Al1 Cu8 Ga3 Nb4 [I4/mmm] was studied in r²SCAN, where its density of states within about 0.4 eV of the Fermi energy equals 0.497 states/eV per atom and its E_mix (ref. NbCu2Al and NbCu2Ga, both P4/mmm) equals -0.684 meV per atom.